Computed values

compound	symmetry	system	theory	result
Sc4PdNi2Cu	R-3m, rhombohedral	-	r2SCAN	a-axis lattice constant 4.536 Å; lattice constant c 22.25 Å
Sr2Pt3Sn	R-3m, rhombohedral	La substitutional on Sr, on 1 of 8 sublattice sites	r2SCAN	a-axis lattice constant 5.793 Å; lattice constant c 13.26 Å; mean dopant–neighbour distance over the 16 closest atoms 3.348 Å; change in cell volume per atom -0.047 %